Relaxed structures from a DFT study of these cases:
- C on O's site with added H near the interface of amorphous Al2O3 on amorphous In3GaZn2O8
- C on O's site near the interface of amorphous Al2O3 on amorphous In3GaZn2O8

They can include metastable forms and reference structures, such as a clean host or a free molecule. Learned potentials proposed many of the starting structures, and made any amorphous part.

A periodic cell (Al52CGa10HIn30O157Zn20, charge +7), relaxed in r2SCAN:
271
Lattice="11 0 0 0 11 0 0 0 26.1985" pbc="T T T"
O 0.364 10.035 0.25
O 7.592 9.454 0.335
In 8.28 3.493 0.452
In 2.612 3.824 0.589
O 5.597 7.171 0.629
Zn 6.896 0.21 0.774
Zn 3.597 0.366 0.764
O 9.137 5.229 1.048
Ga 5.832 5.302 1.024
In 0.025 6.057 1.121
In 3.526 7.443 1.098
In 9.458 9.101 1.143
O 6.062 3.225 1.15
O 1.383 7.679 1.197
O 3.942 5.232 1.399
Zn 0.11 2.539 1.571
O 3.305 9.691 1.738
O 9.271 2.284 1.81
O 3.356 2.095 1.901
Zn 1.38 9.655 1.966
O 1.039 4.189 2.191
O 5.845 0.107 2.486
O 0.868 0.895 2.526
O 9.768 7.474 2.48
In 5.433 2.15 2.746
O 8.972 10.48 2.702
O 6.607 5.635 2.776
Zn 8.569 5.828 2.806
O 4.071 7.291 3.171
Zn 4.247 5.172 3.348
Ga 2.345 1.636 3.388
Ga 10.436 0.187 3.532
In 4.462 9.502 3.462
Zn 9.023 2.737 3.642
O 0.383 9.526 3.732
O 7.289 1.956 3.903
O 9.596 4.532 4.109
O 4.762 3.473 4.21
O 6.267 8.944 4.228
In 7.357 10.725 4.159
O 3.245 0.29 4.333
In 0.745 4.544 4.251
Ga 10.293 7.935 4.259
O 0.67 6.681 4.442
Zn 2.556 7.2 4.398
In 6.416 6.906 4.528
O 2.775 5.301 4.737
O 10.214 1.496 4.807
O 1.787 2.7 4.806
O 8.604 7.189 4.941
Zn 1.745 9.991 5.074
O 3.228 8.81 5.25
In 6.438 2.817 5.579
O 6.856 4.926 5.649
O 8.716 10.231 5.756
O 6.21 0.5 5.876
Zn 4.244 0.547 5.961
In 3.328 3.854 5.995
In 8.941 5.076 6.04
O 10.749 8.331 6.238
O 5.242 6.936 6.309
Zn 1.15 1.66 6.381
O 4.62 2.371 6.627
Zn 0.669 6.632 6.571
In 9.384 0.956 6.678
O 0.092 4.794 6.662
O 1.054 10.763 6.657
O 8.286 2.88 6.757
In 8.677 8.413 6.864
In 4.048 8.347 7.143
Zn 5.889 5.423 7.264
O 2.143 2.924 7.553
O 8.861 6.445 7.582
O 1.933 7.718 7.682
Ga 0.636 9.262 7.705
O 4.208 10.469 7.71
O 6.849 8.85 7.889
In 6.36 10.883 7.874
O 4.137 4.722 8.017
O 10.839 1.714 8.073
O 8.267 0.647 8.471
In 0.363 3.719 8.488
In 3.951 2.558 8.602
O 9.937 9.2 8.668
In 7.675 2.763 8.775
O 6.719 4.689 8.955
O 5.78 1.619 9.068
Zn 8.43 5.671 9.221
Zn 0.885 0.7 9.347
O 4.247 8.238 9.369
O 1.456 9.84 9.368
O 9.445 3.99 9.525
Zn 2.226 7.415 9.567
In 3.46 10.239 9.739
In 6.495 8.224 9.807
In 4.777 5.22 9.93
O 2.759 1.283 10.038
Ga 10.039 8.204 10.203
O 1.558 3.875 10.303
O 8.422 7.264 10.372
In 8.601 10.992 10.414
O 0.453 7.08 10.46
O 6.628 10.181 10.549
O 4.442 3.326 10.705
O 7.816 1.946 10.884
O 10.669 1.034 10.996
Zn 5.833 1.92 11.047
O 3.04 6.204 10.977
O 5.906 6.562 11.004
Ga 2.744 2.771 11.214
In 9.046 3.407 11.539
O 9.681 9.541 11.527
In 1.087 5.476 11.615
O 3.652 9.634 11.805
Zn 7.71 6.581 12.08
In 4.325 7.482 12.076
C 10.899 0.961 12.257
O 10.782 3.914 12.358
Zn 5.694 10.277 12.352
O 7.801 4.721 12.537
O 1.143 0.699 12.659
O 5.425 1.101 12.734
O 6.027 8.46 12.775
O 9.978 1.178 13.084
O 2.875 2.964 13.07
Ga 9.747 9.025 13.287
In 2.385 9.374 13.388
O 8.596 7.612 13.512
O 0.744 5.811 13.723
O 3.289 7.49 13.841
O 0.509 8.605 13.763
Ga 1.74 1.888 14.012
Al 10.781 4.376 14.039
O 5.681 3.803 14.148
Ga 5.985 1.976 14.22
Al 7.499 4.287 14.233
O 7.803 2.442 14.416
Zn 3.838 4.184 14.382
In 6.874 8.156 14.593
H 7.6 10.425 14.711
O 0.655 3.091 14.792
Al 0.661 7.158 14.827
O 9.364 10.074 14.827
O 6.623 10.389 14.789
O 9.294 4.687 14.884
In 9.226 1.201 15.307
O 7.126 5.787 15.293
O 2.867 9.402 15.423
O 1.751 1.021 15.655
Al 3.509 7.59 15.723
O 3.94 5.659 15.771
O 10.16 7.329 15.78
O 5.303 1.516 15.948
Al 8.846 6.101 15.936
O 5.413 7.629 15.972
O 1.836 6.829 16.051
O 2.952 3.388 16.248
Al 9.665 9.001 16.279
Al 5.63 5.8 16.401
Al 1.856 10.433 16.362
Al 6.24 0.075 16.454
O 7.995 8.339 16.536
Al 1.133 2.635 16.553
Al 2.3 5.167 16.641
O 10.358 2.096 16.762
O 7.934 0.398 16.852
O 0.245 9.782 16.904
Al 4.527 2.798 17
O 0.61 4.351 17.056
O 5.693 4.134 17.184
O 5.475 9.792 17.331
Al 9.753 3.646 17.461
O 8.822 5.189 17.451
Al 6.469 8.22 17.503
O 3.618 7.892 17.73
O 8.051 2.911 17.868
O 6.512 6.38 17.944
O 2.713 10.593 17.93
Al 7.22 4.473 18.11
Al 4.055 9.476 18.321
Al 7.933 1.26 18.416
O 1.423 2.35 18.419
O 2.504 5.365 18.374
O 4.155 2.003 18.505
Al 0.609 9.635 18.682
Al 2.626 7.03 18.918
Al 2.578 1.112 18.991
Al 1.048 4.468 19.048
O 6.434 0.608 19.09
O 1.256 8.097 19.127
O 10.313 3.516 19.187
O 6.767 8.532 19.226
O 10.007 9.134 19.265
O 9.355 0.896 19.394
O 10.981 5.829 19.427
O 0.87 0.169 19.529
Al 10.907 1.815 19.478
Al 7.158 6.807 19.716
O 7.497 4.779 19.842
Al 5.105 1.552 20.026
Al 9.392 5.092 20.008
Al 10.576 7.487 19.952
O 8.864 6.852 20.058
O 4.458 9.414 20.081
Al 6.327 9.967 20.314
Al 9.405 10.383 20.335
O 3.356 0.913 20.547
O 3.386 6.818 20.485
O 1.86 4.264 20.755
O 5.876 6.38 20.861
O 5.953 2.834 20.97
O 7.907 10.23 21.096
O 0.542 1.902 21.154
Al 6.098 4.636 21.348
Al 4.78 7.742 21.302
O 5.574 0.362 21.375
Al 0.949 0.194 21.55
O 9.808 4.658 21.639
Al 2.922 5.489 21.558
O 0.093 7.476 21.639
O 2.051 9.819 21.552
Al 3.784 10.433 21.569
O 10.388 10.433 21.757
O 6.112 8.799 21.911
Al 1.409 3.101 22.035
O 4.334 4.578 22.156
Al 6.528 1.659 22.34
Al 1.667 8.166 22.395
Al 0.079 5.772 22.536
O 3.608 8.308 22.574
O 8.189 2.273 22.701
O 1.863 6.295 22.714
Al 7.487 9.565 22.688
O 7.17 4.857 22.818
O 2.772 2.447 22.997
Al 8.793 4.075 22.982
O 0.626 4.038 23.246
O 3.973 10.93 23.331
O 1.019 0.476 23.413
Al 4.149 3.43 23.506
O 8.929 8.889 23.488
Al 10.389 9.977 23.454
O 6.99 0.084 23.572
O 5.592 2.406 23.686
O 9.82 5.874 23.8
Al 2.65 0.907 23.893
O 0.717 8.822 23.877
O 4.992 6.443 24.034
Al 6.538 5.765 24.226
Al 4.145 7.918 24.209
Al 8.585 1.528 24.293
Al 9.23 7.366 24.435
Al 5.395 10.816 24.386
O 9.841 0.3 24.598
O 9.348 3.341 24.605
O 5.406 9.1 24.82
Al 0.09 3.799 24.882
O 7.541 7.105 24.861
O 4.02 3.4 25.289
O 2.817 8.046 25.349
Al 0.528 0.587 25.385
O 6.586 4.584 25.546
O 2.336 0.593 25.558
Al 5.718 2.635 25.575
Al 1.043 8.421 25.631
O 7.485 1.775 25.682
O 0.469 2.326 25.842
O 1.038 4.941 25.834
O 10.279 7.722 25.832
Al 6.567 8.219 25.844
O 5.199 0.786 25.868

A periodic cell (Al52CGa10HIn30O157Zn20, charge +7), relaxed in HSE06:
271
Lattice="11 0 0 0 11 0 0 0 26.1985" pbc="T T T"
O 0.335 9.995 0.279
O 5.485 7.13 0.421
O 7.58 9.411 0.391
In 8.284 3.454 0.465
In 2.621 3.803 0.593
Zn 3.583 0.354 0.741
Zn 6.845 0.168 0.767
Ga 5.807 5.308 0.986
O 6.1 3.245 1.134
O 9.087 5.208 1.052
In 10.992 6.011 1.105
In 3.486 7.427 1.123
O 1.357 7.633 1.188
In 9.443 9.059 1.193
O 3.934 5.211 1.403
Zn 0.127 2.483 1.587
O 9.283 2.286 1.829
O 3.298 9.683 1.75
O 3.353 2.078 1.898
Zn 1.374 9.636 1.983
O 1.028 4.168 2.189
O 5.843 0.12 2.496
O 9.795 7.432 2.499
O 0.879 0.87 2.579
In 5.463 2.154 2.73
O 6.569 5.714 2.739
Zn 8.557 5.803 2.829
O 8.992 10.438 2.756
O 4.063 7.3 3.148
Ga 2.371 1.622 3.413
Zn 4.296 5.159 3.355
In 4.46 9.503 3.466
Ga 10.453 0.144 3.592
Zn 9.045 2.702 3.674
O 0.407 9.489 3.758
O 7.292 1.943 3.921
O 9.614 4.511 4.141
O 4.779 3.436 4.196
In 0.766 4.535 4.237
O 6.273 8.951 4.194
In 7.366 10.722 4.201
Ga 10.319 7.893 4.286
O 3.272 0.284 4.359
Zn 2.596 7.175 4.431
O 0.702 6.646 4.482
In 6.455 6.931 4.566
O 2.811 5.272 4.739
O 10.21 1.461 4.849
O 1.791 2.698 4.817
O 8.616 7.176 4.938
Zn 1.778 9.973 5.099
O 3.263 8.793 5.267
In 6.443 2.807 5.592
O 6.858 4.909 5.639
O 8.718 10.236 5.805
O 6.241 0.507 5.926
Zn 4.277 0.546 5.997
In 3.335 3.846 6.018
In 8.94 5.062 6.061
O 10.749 8.301 6.247
O 5.289 6.964 6.33
Zn 1.16 1.655 6.418
O 4.634 2.387 6.646
Zn 0.695 6.619 6.605
In 9.367 0.964 6.728
O 0.054 4.812 6.75
O 1.084 10.743 6.674
O 8.262 2.87 6.801
In 8.698 8.416 6.903
In 4.073 8.35 7.17
Zn 5.943 5.439 7.289
O 2.164 2.942 7.576
O 8.688 6.433 7.567
O 1.954 7.719 7.702
Ga 0.657 9.246 7.72
O 4.24 10.468 7.735
O 6.888 8.885 7.934
In 6.382 10.904 7.934
O 4.175 4.74 8.044
O 10.866 1.714 8.076
O 8.29 0.66 8.546
In 0.374 3.711 8.532
In 3.983 2.592 8.629
O 9.981 9.129 8.669
In 7.67 2.778 8.824
O 6.719 4.701 9.015
O 5.793 1.64 9.116
Zn 8.446 5.681 9.258
Zn 0.895 0.7 9.387
O 4.273 8.253 9.36
O 1.478 9.843 9.377
O 9.449 3.994 9.56
Zn 2.238 7.446 9.61
In 3.466 10.242 9.747
In 6.525 8.227 9.825
O 2.785 1.298 10.047
In 4.782 5.263 9.965
Ga 10.044 8.21 10.249
O 1.561 3.894 10.335
O 8.434 7.257 10.429
In 8.583 0.044 10.51
O 0.465 7.088 10.499
O 6.644 10.177 10.559
O 4.438 3.365 10.715
O 7.82 1.997 10.934
O 10.668 1.024 11.014
O 3.07 6.24 11.023
Zn 5.838 2.011 11.139
O 5.912 6.615 11.058
Ga 2.752 2.78 11.236
In 9.044 3.464 11.583
O 9.668 9.549 11.557
In 1.109 5.495 11.652
O 3.63 9.617 11.812
Zn 7.707 6.62 12.185
In 4.369 7.489 12.171
C 10.906 0.966 12.274
Zn 5.653 10.313 12.292
O 10.791 3.929 12.391
O 7.831 4.748 12.626
O 1.145 0.73 12.665
O 5.457 1.112 12.796
O 5.991 8.558 12.917
O 9.989 1.162 13.097
O 2.9 2.943 13.081
Ga 9.769 9.042 13.331
In 2.404 9.351 13.426
O 8.55 7.692 13.582
O 0.732 5.837 13.734
O 0.535 8.602 13.778
O 3.291 7.489 13.888
Ga 1.753 1.892 14.031
Al 10.805 4.382 14.075
O 5.699 3.752 14.188
Al 7.499 4.245 14.305
Ga 5.998 1.911 14.355
O 7.811 2.411 14.459
Zn 3.873 4.136 14.466
In 6.961 8.5 14.707
O 0.744 3.145 14.818
Al 0.674 7.163 14.86
O 9.409 10.049 14.872
O 9.346 4.654 14.977
H 5.304 10.372 14.953
O 6.252 10.526 15.064
In 9.187 1.132 15.329
O 7.161 5.705 15.379
O 2.93 9.434 15.449
O 1.785 1.024 15.673
O 3.969 5.683 15.82
O 10.165 7.339 15.795
Al 3.548 7.581 15.767
Al 8.852 6.112 15.963
O 5.472 7.657 15.986
O 5.263 1.603 16.083
O 1.858 6.838 16.075
O 2.961 3.43 16.308
Al 9.693 9.006 16.329
Al 5.665 5.819 16.419
Al 1.878 10.437 16.39
Al 1.161 2.636 16.574
O 8.015 8.376 16.613
O 10.383 2.11 16.719
Al 2.333 5.199 16.704
Al 6.21 0.274 16.888
O 8.005 0.367 16.886
O 0.295 9.746 16.941
Al 4.504 2.858 17.124
O 0.646 4.362 17.101
O 5.683 4.171 17.266
Al 9.817 3.71 17.385
O 8.902 5.272 17.517
Al 6.46 8.221 17.547
O 5.479 9.792 17.476
O 8.137 2.995 17.711
O 3.654 7.851 17.795
O 6.552 6.373 17.964
O 2.674 10.554 17.995
Al 7.27 4.51 18.072
Al 8.026 1.392 18.339
O 1.389 2.321 18.448
O 2.53 5.365 18.446
Al 4.037 9.447 18.385
O 4.021 2.071 18.605
O 6.345 1.009 18.657
Al 0.691 9.589 18.717
Al 2.542 1.093 19.072
Al 1.06 4.445 19.064
Al 2.733 7.003 19.062
O 10.3 3.512 19.166
O 1.33 8.056 19.225
O 6.724 8.45 19.284
O 10.066 9.097 19.267
O 9.305 0.902 19.435
Al 10.874 1.816 19.471
O 0.019 5.801 19.493
O 0.826 0.155 19.557
Al 7.167 6.752 19.724
O 7.522 4.71 19.828
Al 5.116 1.525 19.971
Al 9.408 5.057 19.982
Al 10.585 7.453 19.976
O 8.874 6.811 20.051
O 4.423 9.444 20.105
Al 9.368 10.332 20.299
Al 6.225 9.683 20.492
O 3.36 0.796 20.602
O 3.483 6.733 20.648
O 1.855 4.195 20.784
O 5.969 6.287 20.936
O 5.929 2.813 20.974
O 7.9 9.981 21.049
O 5.821 0.362 21.17
O 0.485 1.881 21.161
Al 6.172 4.555 21.326
Al 0.859 0.165 21.516
O 1.878 9.73 21.524
O 9.795 4.63 21.637
Al 2.892 5.391 21.613
Al 3.608 10.2 21.557
O 0.029 7.438 21.687
Al 4.878 7.378 21.828
O 10.285 10.451 21.769
Al 1.36 3.053 22.049
O 6.077 8.729 22.059
O 4.325 4.524 22.244
Al 6.579 1.627 22.265
Al 1.591 8.109 22.418
Al 0.035 5.735 22.531
O 3.521 8.415 22.61
O 8.199 2.281 22.71
O 1.824 6.255 22.727
Al 7.531 9.523 22.71
O 7.166 4.808 22.839
O 2.71 2.378 23.01
Al 8.813 4.087 23.019
O 3.994 10.914 23.23
O 0.592 4 23.259
O 0.978 0.397 23.387
O 7.042 0.067 23.534
Al 4.134 3.286 23.483
O 8.944 8.87 23.539
Al 10.393 9.973 23.458
O 5.066 6.711 23.606
O 5.563 2.238 23.665
Al 2.618 0.805 23.832
O 9.76 5.831 23.797
O 0.688 8.784 23.911
Al 6.483 5.798 24.151
Al 4.116 8.086 24.248
Al 8.576 1.508 24.284
Al 5.412 10.928 24.313
Al 9.212 7.334 24.448
O 9.836 0.289 24.616
O 9.355 3.31 24.643
O 7.494 7.113 24.826
O 5.396 9.204 24.848
Al 0.104 3.723 24.899
O 4.009 3.35 25.266
Al 0.523 0.531 25.393
O 2.802 8.024 25.373
O 2.334 0.468 25.499
O 6.434 4.619 25.467
Al 5.717 2.635 25.563
O 7.47 1.778 25.666
Al 1.008 8.389 25.656
O 1.025 4.881 25.849
Al 6.549 8.247 25.818
O 5.195 0.793 25.867
O 0.51 2.262 25.857
O 10.247 7.676 25.856

A periodic cell (Al52CGa10HIn30O157Zn20, charge +5), relaxed in HSE06:
271
Lattice="11 0 0 0 11 0 0 0 26.1985" pbc="T T T"
O 7.585 9.462 0.322
O 0.339 10.051 0.253
In 8.262 3.509 0.447
In 2.613 3.844 0.605
O 5.593 7.216 0.635
Zn 6.858 0.197 0.779
Zn 3.577 0.375 0.751
Ga 5.828 5.347 1.032
O 6.052 3.211 1.142
O 9.138 5.223 1.086
In 0.003 6.077 1.099
In 3.519 7.466 1.087
O 1.374 7.681 1.165
In 9.433 9.111 1.151
O 3.943 5.25 1.392
Zn 0.09 2.54 1.585
O 3.286 9.708 1.746
O 9.244 2.314 1.808
O 3.333 2.095 1.893
Zn 1.36 9.652 1.968
O 1.034 4.191 2.188
O 5.824 0.125 2.488
O 9.777 7.496 2.466
O 0.842 0.907 2.554
In 5.429 2.158 2.75
O 8.951 10.475 2.719
O 6.581 5.665 2.78
Zn 8.563 5.842 2.845
O 4.018 7.307 3.145
Ga 2.341 1.635 3.395
Zn 4.231 5.165 3.355
In 4.425 9.497 3.473
Ga 10.416 0.171 3.556
Zn 8.989 2.713 3.654
O 0.383 9.528 3.732
O 7.251 1.949 3.939
O 9.578 4.506 4.13
O 4.727 3.449 4.195
In 0.72 4.543 4.237
O 6.239 8.944 4.19
In 7.321 10.722 4.194
O 3.242 0.294 4.343
Ga 10.282 7.922 4.264
O 0.656 6.658 4.418
Zn 2.543 7.186 4.412
In 6.41 6.916 4.564
O 2.759 5.285 4.743
O 10.162 1.467 4.829
O 1.751 2.711 4.784
O 8.575 7.157 4.888
Zn 1.739 9.997 5.091
O 3.212 8.8 5.256
In 6.378 2.81 5.608
O 6.799 4.91 5.644
O 8.687 10.222 5.763
O 6.204 0.508 5.931
Zn 4.229 0.535 6.009
In 3.276 3.867 6.038
In 8.882 5.038 6.048
O 10.705 8.308 6.178
Zn 1.059 1.679 6.337
O 5.215 6.947 6.305
O 4.566 2.383 6.633
Zn 0.626 6.613 6.565
In 9.251 0.976 6.696
O 0.01 4.803 6.686
O 1.093 10.746 6.695
O 8.196 2.891 6.8
In 8.652 8.41 6.891
In 4.012 8.339 7.164
Zn 5.87 5.439 7.296
O 2.091 2.95 7.544
O 8.676 6.423 7.539
O 1.882 7.679 7.673
Ga 0.621 9.215 7.686
O 4.195 10.454 7.724
O 10.792 1.754 7.916
O 6.824 8.871 7.895
O 4.099 4.735 8.027
In 6.321 10.898 7.958
O 8.22 0.664 8.531
In 0.305 3.719 8.504
In 3.905 2.576 8.621
O 9.948 9.066 8.594
In 7.628 2.791 8.848
O 6.645 4.699 8.993
O 5.741 1.659 9.098
Zn 0.863 0.674 9.165
Zn 8.368 5.681 9.235
O 4.189 8.225 9.313
O 1.425 9.801 9.348
O 9.412 4.022 9.562
Zn 2.111 7.414 9.605
In 6.419 8.213 9.793
In 3.409 10.221 9.763
O 2.719 1.274 9.902
In 4.653 5.228 9.979
Ga 9.975 8.194 10.208
O 1.435 3.889 10.31
O 8.334 7.279 10.357
In 8.494 0.085 10.543
O 0.343 7.003 10.472
O 6.596 10.169 10.518
O 10.446 1.103 10.585
O 4.275 3.322 10.709
O 7.757 2.09 10.934
O 2.959 6.238 11.019
O 5.777 6.598 10.998
Zn 5.753 2.029 11.103
Ga 2.534 2.686 11.218
O 9.663 9.542 11.482
In 9.081 3.506 11.618
In 1.018 5.45 11.71
C 10.805 1.113 11.83
O 3.7 9.649 11.783
O 1.056 1.278 12.04
Zn 7.626 6.68 12.115
In 4.23 7.551 12.13
Zn 5.661 10.226 12.318
O 10.794 3.89 12.565
O 7.803 4.807 12.557
O 9.942 0.972 12.723
O 5.535 1.069 12.745
O 6.053 8.397 12.805
O 2.801 2.873 13.075
Ga 9.889 9.065 13.257
O 8.668 7.699 13.48
In 2.494 9.755 13.633
O 0.619 8.588 13.73
Ga 1.873 1.38 13.8
O 0.948 5.681 13.81
O 3.278 7.753 13.894
Ga 6.143 1.907 14.227
O 5.794 3.73 14.178
Al 7.603 4.257 14.229
Zn 3.894 3.979 14.31
O 7.955 2.39 14.374
Al 0.069 4.161 14.364
In 6.997 8.194 14.6
O 0.533 2.315 14.723
Al 0.799 7.141 14.779
O 9.517 10.118 14.83
O 6.747 10.388 14.79
H 7.721 10.46 14.756
O 9.392 4.551 14.888
In 9.477 1.235 15.24
O 7.248 5.76 15.296
O 4.021 5.697 15.639
O 10.231 7.267 15.733
Al 3.595 7.642 15.728
O 3.096 9.441 15.691
O 5.42 1.487 15.938
Al 8.994 5.971 15.895
O 5.535 7.633 15.961
O 3.096 3.383 16.134
O 1.939 6.917 16.074
O 0.789 4.364 16.15
Al 9.786 8.962 16.242
Al 5.689 5.81 16.319
Al 6.324 0.038 16.449
Al 1.17 2.611 16.526
Al 2.398 5.179 16.454
O 8.087 8.432 16.556
Al 1.964 10.365 16.567
O 7.996 0.448 16.841
O 1.992 1.067 16.783
O 10.36 2.155 16.915
Al 4.597 2.782 16.919
O 0.322 9.697 16.941
O 5.687 4.182 17.167
O 5.536 9.775 17.358
O 8.835 5.124 17.453
Al 6.566 8.214 17.492
Al 9.493 3.499 17.577
O 3.804 7.722 17.807
O 6.587 6.379 17.944
O 7.867 2.893 17.971
Al 7.155 4.543 18.138
O 2.397 5.287 18.248
O 2.647 10.235 18.243
Al 7.901 1.212 18.426
O 4.184 1.995 18.417
Al 4.141 9.335 18.353
O 1.398 2.687 18.579
Al 2.525 1.15 18.721
Al 0.785 9.619 18.738
Al 2.654 6.925 18.872
O 6.421 0.562 19.119
O 1.293 7.992 19.132
O 10.184 3.539 19.21
Al 1.183 4.405 19.245
O 6.805 8.527 19.24
O 10.146 9.14 19.323
O 9.326 0.92 19.416
O 0.842 0.289 19.453
Al 10.878 1.875 19.47
O 0.059 5.748 19.5
Al 7.197 6.813 19.724
O 7.486 4.813 19.877
Al 10.656 7.459 19.93
Al 5.059 1.558 19.966
Al 9.418 5.082 20.012
O 8.928 6.838 19.988
O 4.513 9.369 20.13
Al 6.348 9.976 20.316
Al 9.438 10.384 20.303
O 3.321 0.93 20.396
O 3.406 6.754 20.47
O 1.945 4.283 20.884
O 5.901 6.412 20.883
O 5.907 2.856 20.952
O 7.934 10.236 21.082
O 0.512 1.958 21.167
Al 4.789 7.781 21.272
O 5.543 0.393 21.365
Al 6.105 4.662 21.355
Al 0.965 0.243 21.462
O 2.054 9.845 21.502
Al 3.773 10.513 21.47
O 0.112 7.47 21.642
O 9.799 4.68 21.668
Al 2.964 5.538 21.661
O 10.413 10.477 21.725
O 6.136 8.816 21.943
Al 1.415 3.094 22.087
O 4.367 4.606 22.237
Al 6.501 1.694 22.301
Al 1.669 8.18 22.388
Al 0.08 5.786 22.554
O 3.587 8.257 22.558
O 8.159 2.3 22.697
Al 7.519 9.588 22.673
O 7.164 4.87 22.842
O 1.854 6.316 22.774
O 2.779 2.43 23.023
Al 8.781 4.082 22.99
O 0.621 4.043 23.275
O 3.957 10.916 23.28
O 1.005 0.478 23.377
Al 10.435 10.036 23.416
Al 4.154 3.413 23.529
O 8.967 8.934 23.471
O 7.01 0.106 23.558
O 5.583 2.381 23.694
O 9.831 5.912 23.816
Al 2.631 0.866 23.87
O 0.73 8.853 23.87
O 4.996 6.476 24.107
Al 6.539 5.792 24.243
Al 4.136 7.945 24.2
Al 8.536 1.514 24.272
Al 5.39 10.839 24.331
Al 9.241 7.413 24.416
O 9.837 0.332 24.574
O 9.33 3.357 24.61
O 7.548 7.149 24.835
O 5.394 9.133 24.803
Al 0.072 3.794 24.898
O 4.024 3.398 25.306
Al 0.508 0.598 25.386
O 2.818 8.087 25.351
O 2.314 0.569 25.533
Al 5.704 2.607 25.592
O 6.601 4.637 25.584
Al 1.035 8.449 25.625
O 7.468 1.785 25.678
O 5.182 0.772 25.841
O 10.271 7.753 25.828
Al 6.55 8.241 25.816
O 0.454 2.322 25.851
O 1.025 4.926 25.853
